At the HSE12s level, TiV7O16 (P1) shows a computed bandgap of 2.75 eV.
According to rev-vdW-DF2, WHfTe4 (Cm) has a density of states within about 0.4 eV of the Fermi energy of 0.651 states/eV per atom.